Calculated properties

Q: What does DD-PBE0 on HSE06 geometries give for a Pd_{Si} center in 4H-carborundum (4H polytype, charge -1, spin 3/2, on the hexagonal site of Si, about C3v symmetry, nucleus: Si with 4 C at 1.83 to 1.90 Å, 3.09 Å from the atom with the most spin, mean of 6 alike) (remark: the isotropic part lacks core polarization)?
A: The isotropic ²⁹Si hyperfine coupling a is 0.51 MHz and the axial ²⁹Si hyperfine coupling b (A∥ = a + 2b) is -0.25 MHz.